Calculated properties

- LaBiO2Se in I4mm: PBEsol volume 18.9 Å³ per atom